monoclinic RhPtCu<sub>2</sub>Te<sub>8</sub> in C2/m by DFT (LDA) (remark: doubtful: it includes the strain energy of another functional's geometry) -> energy relative to the composition-weighted average of PtCuTe<sub>4</sub> and RhCuTe<sub>4</sub> in their P2/m forms 2.807 meV atom⁻¹